Calculated properties

Ba2CuO2Se (P4/mmm)
functional: HSE06
computed bandgap energy: 1.3 eV

Ni(NH3)2C2O4 (C2/c)
functional: r2SCAN+U+rVV10 shifted to the HSE06 gap
static index of refraction (electronic only): 1.57
electronic part of the relative permittivity (εel): 2.46
refractive index at 589 nm: 1.59
optical anisotropy Δn in the long-wavelength limit: 0.120
optical anisotropy Δn (589 nm): 0.130
Abbe number Vd: 44

P2Pt7Sc (I4/mmm)
functional: r2SCAN
Bader partial charge averaged over Sc sites: 1.74 e
Bader partial charge averaged over Pt sites: -0.34 e
Bader partial charge averaged over P sites: 0.31 e

BiMnVO5 (P-1)
functional: r2SCAN+U
elastic modulus c44: 30.6 GPa
elastic modulus c55: 38.0 GPa
elastic modulus c66: 41.8 GPa
elastic modulus c14: -7.6 GPa
elastic modulus c15: 22.2 GPa
elastic modulus c16: 0.1 GPa